Calculated properties

* inverse spinel zinc orthostannate (P4122), Ba_Sn defect: r2SCAN no. of unpaired e⁻ (charge +3) 1, no. of unpaired e⁻ (charge +1) 1, no. of unpaired e⁻ (charge -1) 1, no. of unpaired e⁻ (charge -2) 0.0, m_loc(Ba), q = +3, PAW-sphere projection 0.01 Bohr magnetons, m_loc(Ba), q = +1, PAW-sphere projection 0.00 Bohr magnetons
* silicon carbodiimide nitride (Aea2), Re_C defect: r2SCAN (remark: the spin is unsure) no. of unpaired e⁻ (charge +3) 0.0, no. of unpaired e⁻ (charge +2) 1, no. of unpaired e⁻ (charge +1) 0.0, no. of unpaired e⁻ (charge 0) 1, no. of unpaired e⁻ (charge -1) 0.0, no. of unpaired e⁻ (charge -2) 1